At the PBE+D3(BJ) level, the neutral bismuth self-interstitial in Bi4S3Te3 (P-1, triclinic) (30-atom cell, from the pure elements) (remark: doubtful) shows a defect formation energy of 1.4 eV.